{"compound": "TiCoRhSi", "space_group": "Cmmm, orthorhombic", "system": "superlattice period 2 + 2", "method": "DFT (PBEsol)", "formation energy [eV/atom]": -0.8}
{"compound": "TiNbCo2Cu2", "space_group": "P-3m1", "method": "rev-vdW-DF2", "remark": "doubtful: it includes the strain energy of another functional's geometry", "formation energy [eV/atom]": 0.0}
{"compound": "ordered IrSnSe0.5S0.5", "space_group": "P-1, triclinic", "system": "superlattice period 4 + 4", "method": "DFT (PBEsol)", "volume [Å³/atom]": 19}
{"compound": "MnWP2", "space_group": "P63/mmc, hexagonal", "method": "r2SCAN meta-GGA", "density of states within about 0.4 eV of the Fermi level [states/eV per atom]": 0.411, "spin polarisation near the Fermi level [%]": -32.40, "largest spin moment on one atom [μB]": 2.543}
{"compound": "YSiGe", "space_group": "I-4m2, tetragonal", "system": "superlattice period 1 + 1", "method": "DFT (PBEsol)", "volume [Å³/atom]": 20}
{"compound": "Te2As2S", "system": "two-dimensional crystal, bilayer, one layer rotated by 180°, Te directly above S", "method": "rVV10", "electron affinity [eV]": 4.4}
{"compound": "CdHgZn4Se2Te4", "space_group": "C222, orthorhombic", "system": "superlattice period 2 + 2", "method": "DFT (PBEsol)", "volume [Å³/atom]": 25}
{"compound": "ordered MnFe2Si0.5Ge0.5", "space_group": "P4/mmm, tetragonal", "system": "superlattice period 1 + 1", "method": "WC", "magnetic moment [μB/atom]": 1.4}